Compound, Symmetry, Method, Result
Sm3Au3Sb4, I-43d, r²SCAN+rVV10, number of electrons in occupied 5d states per Sm atom 2.2; occupied Sm 5d band centre relative to the VBM -2.55 eV; number of electrons in occupied 5d states per Au atom 9.6; occupied Au 5d band centre relative to the VBM -5.14 eV; number of electrons in occupied 5s states per Sb atom 1.6; occupied Sb 5s band centre relative to the VBM -9.17 eV
TiTa2C3, Immm, r2SCAN meta-GGA, number of electrons in occupied 3d states per Ti atom 2.7; EF-referenced center of mass of the occupied Ti 3d partial DOS -3.91 eV; number of electrons in occupied 5d states per Ta atom 3.7; number of electrons in occupied 2p states per C atom 3.4; EF-referenced center of mass of the occupied C 2p partial DOS -4.51 eV
kröhnkite-type Na2Fe(SO4)2·2H2O, -, r²SCAN+U, number of electrons in occupied 3d states per Fe atom 6.2; occupied Fe 3d band centre relative to the VBM -3.12 eV; number of electrons in occupied 1s states per H atom 0.4; occupied H 1s band centre relative to the VBM -8.70 eV; number of electrons in occupied 3p states per S atom 1.2; occupied S 3p band centre relative to the VBM -7.62 eV
Ba2GeAs2, P2_1/c, r²SCAN+rVV10, number of electrons in occupied 5p states per Ba atom 6.0; occupied Ba 5p band centre relative to the VBM -13.36 eV; number of electrons in occupied 4s states per Ge atom 1.4; occupied Ge 4s band centre relative to the VBM -8.78 eV; number of electrons in occupied 4p states per Ge atom 2.8; number of electrons in occupied 4s states per As atom 1.7
Y3ZnTe, C2/m, r²SCAN+rVV10, number of electrons in occupied 4d states per Y atom 2.2; EF-referenced center of mass of the occupied Y 4d partial DOS -1.60 eV; number of electrons in occupied 3d states per Zn atom 9.9; EF-referenced center of mass of the occupied Zn 3d partial DOS -7.13 eV; number of electrons in occupied 5s states per Te atom 1.6; EF-referenced center of mass of the occupied Te 5s partial DOS -12.55 eV
C14H15ClCuN2O7, P-1, r²SCAN+rVV10, number of electrons in occupied 2p states per C atom 2.6; occupied C 2p band centre relative to the VBM -5.36 eV; number of electrons in occupied 2p states per O atom 4.7; occupied O 2p band centre relative to the VBM -3.91 eV; number of electrons in occupied 3p states per Cl atom 5.6; occupied Cl 3p band centre relative to the VBM -1.58 eV
Ca2InSn2, P4/mbm, r2SCAN meta-GGA, number of electrons in occupied 5s states per In atom 1.3; EF-referenced center of mass of the occupied In 5s partial DOS -5.53 eV; number of electrons in occupied 5p states per In atom 2.4; EF-referenced center of mass of the occupied In 5p partial DOS -2.64 eV; number of electrons in occupied 5s states per Sn atom 1.5; EF-referenced center of mass of the occupied Sn 5s partial DOS -7.38 eV
Ti5Mo, P-1, r2SCAN meta-GGA, number of electrons in occupied 3d states per Ti atom 2.9; EF-referenced center of mass of the occupied Ti 3d partial DOS -1.25 eV; number of electrons in occupied 4d states per Mo atom 5.5; EF-referenced center of mass of the occupied Mo 4d partial DOS -1.83 eV
AuIn2Te, Pmn2_1, r²SCAN+rVV10, number of electrons in occupied 5d states per Au atom 9.6; EF-referenced center of mass of the occupied Au 5d partial DOS -4.98 eV; number of electrons in occupied 5s states per In atom 1.4; EF-referenced center of mass of the occupied In 5s partial DOS -5.14 eV; number of electrons in occupied 5p states per In atom 1.7; number of electrons in occupied 5s states per Te atom 1.7
Pd4Te, P-42_1c, r2SCAN meta-GGA, number of electrons in occupied 4d states per Pd atom 9.4; EF-referenced center of mass of the occupied Pd 4d partial DOS -2.59 eV; number of electrons in occupied 5s states per Te atom 1.6; EF-referenced center of mass of the occupied Te 5s partial DOS -13.10 eV; number of electrons in occupied 5p states per Te atom 3.8; EF-referenced center of mass of the occupied Te 5p partial DOS -5.44 eV
Bi10Se3, R-3m, r²SCAN+rVV10, number of electrons in occupied 6s states per Bi atom 1.9; EF-referenced center of mass of the occupied Bi 6s partial DOS -10.89 eV; number of electrons in occupied 6p states per Bi atom 2.9; EF-referenced center of mass of the occupied Bi 6p partial DOS -2.83 eV; number of electrons in occupied 4p states per Se atom 4.5; EF-referenced center of mass of the occupied Se 4p partial DOS -3.42 eV
YPtAgAu, F-43m, r2SCAN meta-GGA, number of electrons in occupied 5d states per Au atom 9.6; EF-referenced center of mass of the occupied Au 5d partial DOS -4.78 eV
TaNb4Pt, P2_1/m, r2SCAN meta-GGA, number of electrons in occupied 5d states per Ta atom 4.0; EF-referenced center of mass of the occupied Ta 5d partial DOS -1.95 eV; number of electrons in occupied 4d states per Nb atom 4.2; EF-referenced center of mass of the occupied Nb 4d partial DOS -1.98 eV; number of electrons in occupied 5d states per Pt atom 8.8; EF-referenced center of mass of the occupied Pt 5d partial DOS -4.18 eV
EuGe3, P6_3/mmc, r2SCAN meta-GGA, number of electrons in occupied 4p states per Ge atom 2.5; EF-referenced center of mass of the occupied Ge 4p partial DOS -3.45 eV
Ba2TeO5, C2, r2SCAN meta-GGA, number of electrons in occupied 5p states per Ba atom 5.9; occupied Ba 5p band centre relative to the VBM -10.55 eV; number of electrons in occupied 5s states per Te atom 0.7; occupied Te 5s band centre relative to the VBM -8.33 eV; number of electrons in occupied 5p states per Te atom 1.3; occupied Te 5p band centre relative to the VBM -4.40 eV
LaRhZnIn3, Pmma, r2SCAN meta-GGA, number of electrons in occupied 5d states per La atom 2.2; EF-referenced center of mass of the occupied La 5d partial DOS -2.15 eV; number of electrons in occupied 4f states per La atom 0.2; EF-referenced center of mass of the occupied La 4f partial DOS -1.23 eV; number of electrons in occupied 4d states per Rh atom 8.5; EF-referenced center of mass of the occupied Rh 4d partial DOS -2.32 eV
AgCuF3, P-1, r2SCAN meta-GGA, number of electrons in occupied 4d states per Ag atom 10; occupied Ag 4d band centre relative to the VBM -0.92 eV; number of electrons in occupied 3d states per Cu atom 9.1; occupied Cu 3d band centre relative to the VBM -1.97 eV; number of electrons in occupied 2p states per F atom 5.7; occupied F 2p band centre relative to the VBM -4.31 eV
SnCO3, Pnma, r2SCAN meta-GGA, number of electrons in occupied 5s states per Sn atom 1.8; occupied Sn 5s band centre relative to the VBM -3.87 eV; number of electrons in occupied 5p states per Sn atom 1.0; occupied Sn 5p band centre relative to the VBM -3.84 eV; number of electrons in occupied 2p states per C atom 1.4; occupied C 2p band centre relative to the VBM -6.85 eV
CuPtAsS2, Cmc2_1, r2SCAN meta-GGA, number of electrons in occupied 3d states per Cu atom 9.7; EF-referenced center of mass of the occupied Cu 3d partial DOS -2.48 eV; number of electrons in occupied 5d states per Pt atom 8.5; EF-referenced center of mass of the occupied Pt 5d partial DOS -4.84 eV; number of electrons in occupied 4s states per As atom 1.7; EF-referenced center of mass of the occupied As 4s partial DOS -12.22 eV
ZrCoZn4, Pmma, r2SCAN meta-GGA, number of electrons in occupied 4d states per Zr atom 3.6; EF-referenced center of mass of the occupied Zr 4d partial DOS -2.02 eV; number of electrons in occupied 3d states per Co atom 8.1; EF-referenced center of mass of the occupied Co 3d partial DOS -1.84 eV; number of electrons in occupied 3d states per Zn atom 10; EF-referenced center of mass of the occupied Zn 3d partial DOS -7.46 eV
C6H10N4O4, P-1, r²SCAN+rVV10, number of electrons in occupied 2p states per N atom 3.4; occupied N 2p band centre relative to the VBM -5.31 eV
Mn2PdTe4, Fd-3m, r²SCAN+rVV10, number of electrons in occupied 3d states per Mn atom 5.5; EF-referenced center of mass of the occupied Mn 3d partial DOS -3.47 eV; number of electrons in occupied 4d states per Pd atom 9.3; EF-referenced center of mass of the occupied Pd 4d partial DOS -2.82 eV; number of electrons in occupied 5s states per Te atom 1.8; EF-referenced center of mass of the occupied Te 5s partial DOS -11.59 eV
C7H7N13O7, P-1, r²SCAN+rVV10, number of electrons in occupied 2p states per N atom 3.0; occupied N 2p band centre relative to the VBM -5.38 eV
Ca2ZrMoO6, P2_1/c, r²SCAN+U, number of electrons in occupied 4d states per Zr atom 1.8; occupied Zr 4d band centre relative to the VBM -4.43 eV; number of electrons in occupied 4d states per Mo atom 3.7; occupied Mo 4d band centre relative to the VBM -3.82 eV; number of electrons in occupied 2p states per O atom 5.1; occupied O 2p band centre relative to the VBM -3.47 eV
MgIn3Ga3, R-3, r2SCAN meta-GGA, number of electrons in occupied 5s states per In atom 1.2; EF-referenced center of mass of the occupied In 5s partial DOS -4.82 eV; number of electrons in occupied 5p states per In atom 1.9; EF-referenced center of mass of the occupied In 5p partial DOS -3.81 eV; number of electrons in occupied 4s states per Ga atom 1.4; EF-referenced center of mass of the occupied Ga 4s partial DOS -5.19 eV
orthorhombic perovskite NaMgF3, -, r2SCAN meta-GGA, number of electrons in occupied 2p states per F atom 5.8; occupied F 2p band centre relative to the VBM -1.04 eV
NbWCrMn, F-43m, r2SCAN meta-GGA, number of electrons in occupied 3d states per Mn atom 5.9; EF-referenced center of mass of the occupied Mn 3d partial DOS -2.23 eV
C7H5IO, P2_1/c, r²SCAN+rVV10, number of electrons in occupied 5p states per I atom 4.9; occupied I 5p band centre relative to the VBM -1.31 eV
RbUBS4, P21/m, r2SCAN meta-GGA, number of electrons in occupied 4p states per Rb atom 6.0; occupied Rb 4p band centre relative to the VBM -10.93 eV; number of electrons in occupied 6d states per U atom 2.2; number of electrons in occupied 5f states per U atom 2.9; occupied U 5f band centre relative to the VBM -0.65 eV; number of electrons in occupied 2p states per B atom 2.3
Pd5Pt2Ga3, C2/m, r2SCAN meta-GGA, number of electrons in occupied 4d states per Pd atom 9.3; EF-referenced center of mass of the occupied Pd 4d partial DOS -3.03 eV; number of electrons in occupied 5d states per Pt atom 9.0; EF-referenced center of mass of the occupied Pt 5d partial DOS -3.22 eV; number of electrons in occupied 4s states per Ga atom 1.2; EF-referenced center of mass of the occupied Ga 4s partial DOS -7.12 eV
Cs4Mg2PbSn, Amm2, r2SCAN meta-GGA, number of electrons in occupied 5p states per Cs atom 6.0; occupied Cs 5p band centre relative to the VBM -10.12 eV; number of electrons in occupied 6s states per Pb atom 1.8; occupied Pb 6s band centre relative to the VBM -7.75 eV; number of electrons in occupied 6p states per Pb atom 4.0; occupied Pb 6p band centre relative to the VBM -0.69 eV
Mg3Ni2, R-3, r2SCAN meta-GGA, number of electrons in occupied 3d states per Ni atom 9.2; EF-referenced center of mass of the occupied Ni 3d partial DOS -1.53 eV